formula; space group; functional; remark; result
TaNbSb2; P1; GGA-PBE; -; theoretical energy separation between the highest filled and lowest empty states 0.018 eV
AsP3; #166; PBE+D3(BJ); doubtful: differences from other cells or methods may come from unequal k-meshes, smearings or other settings; "Hill shear modulus 51.44 GPa; Young's modulus E in the Hill approximation 120.5 GPa; C11 169.8 GPa; C12 43.31 GPa; C13 33.81 GPa; C33 60.10 GPa"